Calculated properties

When TiFeNiAl (F-43m) is calculated with LDA, the formation energy from the elements is -0.6 eV/atom.